{"formula": "Tl4VF7", "sg": "C2/m", "xc": "r²SCAN+U", "∂Eg/∂p [meV/GPa]": 6.3, "calculated change in band gap per unit volumetric strain [eV]": -0.16, "calculated volume deformation potential of the minimum direct band gap [eV]": -0.16, "log-log slope of magnetic moment versus volume": 0.02, "bulk modulus of elasticity [GPa]": 25.8}